Calculated properties

adatom of Ti on free-standing pentagonal monolayer PdS₂ by HSE (remark: such values missed their lab check) => E(+/0) - E_VBM -0.17 eV, donor ionization energy (+/0) 2.36 eV, absolute (+1/0) transition level (vacuum level = 0) -6.37 eV, acceptor ionization energy (0/-) 1.77 eV, E_CBM - E(0/-) 0.42 eV, absolute (0/-1) transition level (vacuum level = 0) -4.44 eV
B-tantala, substitutional scandium impurity at the tantalum site (ScTa) by DD-RSH-CAM (remark: less sure for a partly filled d or f shell) => acceptor ionization energy (0/-) 1.66 eV, E_CBM - E(0/-) 3.99 eV, E(-/2-) - E_VBM 2.06 eV, E_CBM - E(-/2-) 3.59 eV
rhombohedral germanium monotelluride, substitutional tungsten impurity at the germanium site (WGe) by DD-RSH-CAM (remark: spin-orbit coupling matters here, and is left out; a less sure level; may be too deep; less sure for a partly filled d or f shell; this method missed its lab check) => E(+/0) - E_VBM 0.53 eV, donor ionization energy (+/0) 0.01 eV
one extra Ru atom in 7% F fluorosilicate glass (SiOF), averaged over the lowest-energy site in each cell by r²SCAN (remark: not checked against measurements; the glass is a bond-switching model) => E(2+/+) - E_VBM 1.37 eV, E(+/0) - E_VBM 3.73 eV, acceptor ionization energy (0/-) 4.69 eV
Ti on an outer site of S in free-standing monolayer TiS3 by r2SCAN+rVV10+SOC (remark: such values missed their lab check) => E(2+/+) - E_VBM -0.35 eV, E_CBM - E(2+/+) 0.87 eV, absolute (+2/+1) transition level (vacuum level = 0) -5.94 eV, E(+/0) - E_VBM 0.25 eV, donor ionization energy (+/0) 0.27 eV, absolute (+1/0) transition level (vacuum level = 0) -5.33 eV
2H-tungsten diselenide, substitutional rhodium impurity at the tungsten site (RhW) by r2SCAN+rVV10 with HSE06 band edges (remark: less sure for a partly filled d or f shell) => E(+/0) - E_VBM 0.56 eV, donor ionization energy (+/0) 0.95 eV, acceptor ionization energy (0/-) 0.81 eV, E_CBM - E(0/-) 0.69 eV
β-silicon nitride, oxygen–vacancy defect pair (ON–VN), lowest-energy configuration for each charge state by DD-r2SCAN (remark: its two charges lie on unlike sites or axes; not checked against measurements) => acceptor ionization energy (0/-) 4.67 eV, pressure coefficient of ε(0/-1) − EV 5 meV/GPa, pressure coefficient of EC − ε(0/-1) 9 meV/GPa
bixbyite In2O3 [Ia-3], vacancy of In, on the In site with 6 O neighbours at a mean 2.19 Å, net spin 2 μB at charge +1 and 1 μB at charge 0 by HISS (remark: the same atoms are lower as another defect; this method missed its lab check) => E(+/0) - E_VBM 1.37 eV, donor ionization energy (+/0) 2.18 eV
HfZrO4 [P21], interstitial C, an ordered alloy by DD-RSH-CAM (remark: a lower state may be missing; this method missed its lab check) => E(4+/2+) - E_VBM 3.54 eV, E_CBM - E(4+/2+) 3.20 eV
alpha-aluminum oxide [R3̄c, no. 167], substitutional calcium impurity at the aluminum site (CaAl), spin magnetic moments of 1 and 0 μB in charge states 0 and -1, respectively by DD-r2SCAN => acceptor ionization energy (0/-) 1.93 eV, E_CBM - E(0/-) 8.22 eV
single N atom adsorbed on a suspended 2H-MoSe₂ monolayer by r2SCAN+rVV10+SOC (remark: the same atoms are lower as another defect; such values missed their lab check) => E(+/0) - E_VBM -0.10 eV, donor ionization energy (+/0) 1.57 eV, absolute (+1/0) transition level (vacuum level = 0) -5.58 eV, acceptor ionization energy (0/-) 1.25 eV, E_CBM - E(0/-) 0.21 eV, absolute (0/-1) transition level (vacuum level = 0) -4.23 eV
Mo_i in a-SiN:H ([H] = 20 at.%), averaged over the lowest-energy site in each cell by DD-PBE0 on r2SCAN geometries (remark: not checked against measurements; the glass is a bond-switching model; the guest binds to a flaw of the glass in some cells; charge or spin leaves the guest in some cells) => E(4+/3+) - E_VBM 0.46 eV
interstitial N inside the layer in free-standing monolayer ZrNCl (β) by r2SCAN+rVV10 (remark: one charge is never the lowest in HSE06 (negative U); such values missed their lab check) => E(+/0) - E_VBM 0.85 eV, donor ionization energy (+/0) 1.34 eV, absolute (+1/0) transition level (vacuum level = 0) -6.09 eV, acceptor ionization energy (0/-) 1.07 eV, E_CBM - E(0/-) 1.12 eV, absolute (0/-1) transition level (vacuum level = 0) -5.88 eV
alpha-germanium, gold at a substitutional site (AuGe), spin magnetic moments of 0 and 1 μB in charge states +1 and 0, respectively by HISS (remark: the spin is unsure; this method missed its lab check) => E(+/0) - E_VBM 0.13 eV, donor ionization energy (+/0) 0.94 eV [measured: Ge (Fd-3m): defect level above the valence band 0.04 eV (for Au, donor, lowest Au level), defect level below the conduction band 0.62 eV (for Au, 300 K, donor)]
Ga_Sn defect in a free-standing 1T-SnS₂ monolayer by HSE (remark: one charge is never the lowest in HSE06 (negative U); such values missed their lab check) => E(+/0) - E_VBM 1.49 eV, donor ionization energy (+/0) 1.03 eV, absolute (+1/0) transition level (vacuum level = 0) -5.95 eV, acceptor ionization energy (0/-) 0.78 eV, E_CBM - E(0/-) 1.74 eV, absolute (0/-1) transition level (vacuum level = 0) -6.66 eV
zircon-type ZrSiO₄, oxygen divacancy (VO–VO), lowest-energy configuration for each charge state by r²SCAN (remark: not checked against measurements) => E(+/0) - E_VBM 3.09 eV, pressure coefficient of ε(+1/0) − EV -8 meV/GPa, pressure coefficient of EC − ε(+1/0) 35 meV/GPa
MgO (magnesia) [Fm3̄m, no. 225], substitutional platinum impurity at the magnesium site (PtMg) by HSE (remark: spin-orbit coupling matters here, and is left out; less sure for a partly filled d or f shell; the host's gap may be too narrow) => E(-/2-) - E_VBM 5.53 eV, E_CBM - E(-/2-) 1.00 eV
3C-silicon carbide [F4̄3m, no. 216], substitutional aluminum impurity at the carbon site (AlC) by HSE (remark: a charge may not be stable; not checked against measurements) => E(3+/2+) - E_VBM 0.72 eV, E_CBM - E(3+/2+) 1.50 eV, E(2+/+) - E_VBM 0.92 eV, E_CBM - E(2+/+) 1.31 eV
F adatom defect on a suspended 1T-HfSe₂ monolayer by r2SCAN+rVV10 (remark: a shallow level, mostly set by the cell's size; depends on the cell's size; such values missed their lab check) => acceptor ionization energy (0/-) 0.18 eV, E_CBM - E(0/-) 0.77 eV, absolute (0/-1) transition level (vacuum level = 0) -5.72 eV
wurtzite gallium(III) nitride, substitutional silver impurity at the gallium site (AgGa), spin magnetic moments of 2 and 1 μB in charge states 0 and -1, respectively by HISS (remark: this method missed its lab check) => acceptor ionization energy (0/-) 1.47 eV, E_CBM - E(0/-) 2.58 eV
monoclinic HfO2 [P21/c], interstitial Ti, net spin 1 μB at charge +3 and 0 μB at charge +2 by DD-r2SCAN (remark: the spin is unsure; a lower electronic state was found) => E(3+/2+) - E_VBM 3.72 eV, E_CBM - E(3+/2+) 2.86 eV
rhombohedral yttrium oxyfluoride [R3̄m, no. 166], substitutional carbon impurity at the oxygen site (CO) by HSE (remark: the host's gap may be too narrow) => E(-/2-) - E_VBM 4.27 eV, E_CBM - E(-/2-) 2.36 eV
InAl₇N₈ [Cm, no. 8], substitutional ruthenium impurity at the indium site (RuIn), ordered phase of the alloy by DD-RSH-CAM (remark: less sure for a partly filled d or f shell) => acceptor ionization energy (0/-) 3.58 eV, E_CBM - E(0/-) 1.65 eV, E(-/2-) - E_VBM 4.91 eV, E_CBM - E(-/2-) 0.32 eV
cubic scandia, substitutional magnesium impurity at the scandium site (MgSc), Wyckoff position 24d, coordinated by 6 O at an average distance of 2.12 Å by r2SCAN with HSE06 band edges + a polaron self-interaction correction (remark: a charge may not be stable; the host's gap may be too narrow; the carriers probably lie mostly on the host's atoms; this method missed its lab check) => acceptor ionization energy (0/-) 1.06 eV, E_CBM - E(0/-) 4.63 eV
monoclinic zirconium dioxide [P2₁/c, no. 14], substitutional ruthenium impurity at the zirconium site (RuZr) by r2SCAN with HSE06 band edges (remark: less sure for a partly filled d or f shell; the host's gap may be too narrow) => E(2+/+) - E_VBM 0.83 eV, E_CBM - E(2+/+) 4.37 eV, E(+/0) - E_VBM 2.17 eV, donor ionization energy (+/0) 3.04 eV, acceptor ionization energy (0/-) 2.89 eV, E_CBM - E(0/-) 2.32 eV
GeSi₃ [P4̄m2, no. 115], substitutional copper impurity at the germanium site (CuGe), ordered phase of the alloy by HSE (remark: less sure for a partly filled d or f shell; a charge may not be stable; this method missed its lab check) => E(-/2-) - E_VBM 0.83 eV, E_CBM - E(-/2-) 0.09 eV
intralayer S interstitial in free-standing monolayer GaS by dielectric-dependent range-separated hybrid r2SCAN (remark: such values missed their lab check) => acceptor ionization energy (0/-) 3.89 eV, E_CBM - E(0/-) 0.41 eV, absolute (0/-1) transition level (vacuum level = 0) -3.45 eV
alpha-quartz silicon dioxide, nitrogen interstitial (Nᵢ) by G0W0@r2SCAN + r2SCAN relaxation energies (remark: a lower state may be missing; a charge may not be stable; an unsure finite-size correction; the carriers may be the host's own; the host's gap may be too narrow; not converged with the cell's size; not checked against measurements) => E(3+/2+) - E_VBM 0.73 eV
YAG (yttrium aluminum garnet) [Ia3̄d, no. 230], substitutional zinc impurity at the aluminum site (ZnAl), Wyckoff position 24d, coordinated by 4 O at an average distance of 1.77 Å by DD-RSH-CAM (remark: the carriers may be the host's own; a charge may not be stable; the host's gap may be too wide; this method missed its lab check) => E(3+/2+) - E_VBM 1.43 eV, E_CBM - E(3+/2+) 6.66 eV, E(2+/0) - E_VBM 2.02 eV, E_CBM - E(2+/0) 6.07 eV
anatase TiO2 [I41/amd], Al on Ti's site next to N on O's site, in its lowest form at each charge by DD-r2SCAN (remark: not checked against measurements) => E(4+/+) - E_VBM 2.30 eV, pressure coefficient of ε(+4/+1) − EV -15 meV/GPa, pressure coefficient of EC − ε(+4/+1) 13 meV/GPa
CuAu-ordered GaAlAs₂ [P4̄m2, no. 115], tungsten interstitial (Wᵢ), ordered phase of the alloy by HSE (remark: a lower state may be missing; spin-orbit coupling matters here, and is left out; less sure for a partly filled d or f shell; this method missed its lab check) => E(2+/+) - E_VBM 0.48 eV, E_CBM - E(2+/+) 1.37 eV, E(+/0) - E_VBM 0.97 eV, donor ionization energy (+/0) 0.88 eV
3R-MoS2 [R3m], Cr on Mo's site by DD-RSH-CAM (remark: less sure for a partly filled d or f shell; this method missed its lab check) => acceptor ionization energy (0/-) 0.68 eV, E_CBM - E(0/-) 0.70 eV